r2SCAN+rVV10 gives a Cl atom (bonded to 3 Ir of the surface) of reacted SOCl2 (split into ClOS (on Ir and O) and Cl (on Ir)) on Ir(111)-(2×2) with 0.25 ML of O in fcc sites (surface coverage 0.98 nm⁻²) (remark: other products may be lower) a min. Cl-Ir bond length (to surface) of 2.45 Å, a largest Cl(adsorbate)–Ir(surface) bond distance of 2.61 Å and a vertical distance above the highest heavy atom of the adsorbate-free surface of 0.7 Å.